DFT results

| crystal | case | theory | remark | result |
|---|---|---|---|---|
| free-standing (010) slab of polar orthorhombic (Pca21) ZrO2 with 7 cation layers | polar axis along c, clean surfaces | one-shot HSE06 on r²SCAN+rVV10 orbitals and geometries | not checked against measurements; the k-mesh can miss a band edge | electron affinity (from the bulk band edge, face with the higher vacuum level) 2.83 eV; electron affinity (from the bulk band edge, face with the lower vacuum level) 2.70 eV |
| vacuum-separated HfO2 (001) slab containing 8 cation planes and constructed from the nonpolar orthorhombic structure (space group Pbcn) | bare slab, Miller indices for a 4.9 × 5.7 × 5.2 Å cell | r²SCAN+rVV10 | not checked against measurements; the k-mesh can miss a band edge | electron affinity (from the bulk band edge, mean of both faces) 2.29 eV |
| a free-standing (111) film of 5 cation layers cut from polar orthorhombic (Pca21) Hf0.5Zr0.5O2 | polar axis c, Hf and Zr in alternate planes, with 2 × (O replaced by 2 F) on each face per 45 Å² cell | one-shot HSE06 on r²SCAN+rVV10 orbitals and geometries | not checked against measurements; the k-mesh can miss a band edge | electron affinity (from the bulk band edge, polarization's positive face) 1.55 eV; electron affinity (from the bulk band edge, polarization's negative face) 4.71 eV |